First-principles data

otherwise H-covered Si(110), reaction SiH2Cl2(g) → SiH2Cl* + Cl* (dissociative adsorption) at two bonded surface atoms (bare Ge and bare Ge), 1.25 nm² cell by transition-state theory on HSE06-D3(BJ)//r2SCAN+rVV10 with a CCSD(T) cluster correction (remark: r2SCAN+rVV10 missed its lab check on barriers) -> log10 k (s⁻¹) for barrier crossing from the adsorbed state, 800 °C 9.5, log10 k (s⁻¹) for barrier crossing from the adsorbed state, 1000 °C 9.8
6-atom copper cluster supported on monolayer SnS2 in the 1T phase, unreacted with the surface by r2SCAN+rVV10 (remark: this method missed its lab check; a larger cell may hold a lower, longer shape; rests on an intact structure that is metastable against reacting with the surface; the flat form isn't level) -> energy of the heaped or upright form less the flat-lying form -0.39 eV
BH3* + Cl* -> BH2* + HCl* on Ru (0001) by rev-vdW-DF2 (remark: not checked against measurements) -> reaction energy with each species adsorbed separately 2.08 eV
Ge dangling bond back-bonded to three Ge atoms near the SiO2/Ge(001) interface, 0.7 Å into the Ge from interface 1 by HISS (remark: one site in one model; one charge is only metastable; the same calculation in HSE06 failed its lab check on Si and SiC) -> (+1/0) charge transition level above the Ge VBM -0.33 eV